## Nb2CN (P4/mmm), +4.5% uniaxial strain along [100], other dimensions held
r2SCAN meta-GGA results
mean distance to the nearest neighbour: 2.224 Å
shortest distance from N to its first shell of neighbours: 2.224 Å
longest distance from N to its first shell of neighbours: 2.273 Å

## rubidium sodium copper bromide RbNaCuBr4 (I-4m2)
r2SCAN meta-GGA results
volume: 36.5 Å³/atom

## GeTiO4 (P-3m1)
DFT (PBEsol) results
lattice constant a: 5.771 Å
lattice constant c: 19.05 Å
density: 2.230 g/cm³
mean distance to the nearest neighbour: 1.764 Å

## Cs2Tl2Br3Cl3 (Fmm2), +0.8% [010] uniaxial strain
DFT (PBEsol) results
volume: 36.1 Å³/atom